[SevenNet-0 (machine-learned potential)] Au5Cu4 in I4/mmm (remark: without LO-TO splitting): top optical phonon = 155 cm-1
[DFT (PBEsol)] Ta5Mo3 in C2/m (remark: without LO-TO splitting): top optical phonon = 237 cm-1
[DFT (PBEsol)] RbKNaSb in P-3m1 (remark: without LO-TO splitting): top optical phonon = 148 cm-1
[DFT (PBEsol)] CaPd2In7 in I4/mmm (remark: without LO-TO splitting): top optical phonon = 203 cm-1
[PET-OMat-S (machine-learned potential)] Cs4RbCuSb2 in R-3m (remark: without LO-TO splitting): top optical phonon = 205 cm-1
[DFT (PBEsol)] Au2ZnAt4 in I-42m (remark: without LO-TO splitting): top optical phonon = 158 cm-1
[SOGGA] Sc3AuGa2 in P4/mmm (remark: without LO-TO splitting): top optical phonon = 243 cm-1
[PET-OMat-S (machine-learned potential)] Ir3Ni in Pmmm (remark: without LO-TO splitting): top optical phonon = 220 cm-1
[SevenNet-0+D3(BJ) (machine-learned potential)] YBiO4 in P2/c (remark: without LO-TO splitting): top optical phonon = 599 cm-1
[DFT (PBEsol)] TiRu6Al5 in Cmmm (remark: without LO-TO splitting): top optical phonon = 351 cm-1
[DFT (PBEsol)] Ag7Al3 in Pmm2 (remark: without LO-TO splitting): top optical phonon = 283 cm-1
[DFT (PBEsol)] In2AlNAs2 in I-4m2 (remark: without LO-TO splitting): top optical phonon = 419 cm-1
[DFT (PBEsol)] GaGe2Bi in I-42d (remark: without LO-TO splitting): top optical phonon = 261 cm-1
[DFT (PBEsol)] TiCoNi4Al4 in Cm (remark: without LO-TO splitting): top optical phonon = 355 cm-1
[DFT (PBEsol)] AgPb2ClBr4 in C2/m (remark: without LO-TO splitting): top optical phonon = 164 cm-1
[MACE-MPA-0 (machine-learned potential)] K2TlPO4 in Imm2 (remark: without LO-TO splitting): top optical phonon = 949 cm-1
[DFT (PBEsol)] Zr5Ti4Ir4 in I4/m (remark: without LO-TO splitting): top optical phonon = 302 cm-1
[DFT (PBEsol)] Y2Ni2Se in R-3m (remark: without LO-TO splitting): top optical phonon = 290 cm-1
[DFT (PBEsol)] Mg7Pd2Ag in P3m1 (remark: without LO-TO splitting): top optical phonon = 326 cm-1
[DFT (PBEsol)] Ti3MoSi4 in Cmc21 (remark: without LO-TO splitting): top optical phonon = 473 cm-1
[PET-OMat-S (machine-learned potential)] Al2PAs in Pca21 (remark: without LO-TO splitting): top optical phonon = 407 cm-1
[rVV10] TeAsCl in P63mc (remark: without LO-TO splitting): top optical phonon = 244 cm-1
[DFT (PBEsol)] Mg3La4Y in P4/mmm (remark: without LO-TO splitting): top optical phonon = 207 cm-1
[DFT (PBEsol)] Zr3ZnIn2 in P4/mmm (remark: without LO-TO splitting): top optical phonon = 196 cm-1
[PET-OMat-S (machine-learned potential)] RuNi2Al3 in P4/mmm (remark: without LO-TO splitting): top optical phonon = 369 cm-1
[PET-MAD-S 1.6+D3(BJ) (machine-learned potential)] CuAlTe2 in Pm (remark: without LO-TO splitting): top optical phonon = 360 cm-1
[DFT (PBEsol)] Hf2TiRh3 in P4/mmm (remark: without LO-TO splitting): top optical phonon = 234 cm-1
[MACE-MPA-0 (machine-learned potential)] La3RuSn in P21/m (remark: without LO-TO splitting): top optical phonon = 147 cm-1
[DFT (PBEsol)] Zr2TiN in Immm (remark: without LO-TO splitting): top optical phonon = 644 cm-1
[SevenNet-0 (machine-learned potential)] Sc3AsTe3 in P21/m (remark: without LO-TO splitting): top optical phonon = 202 cm-1
[PET-OMAD-S (machine-learned potential)] Ti3Bi in I4/mcm (remark: without LO-TO splitting): top optical phonon = 333 cm-1
[DFT (PBEsol)] V3Cr5 in P4/mmm (remark: without LO-TO splitting): top optical phonon = 351 cm-1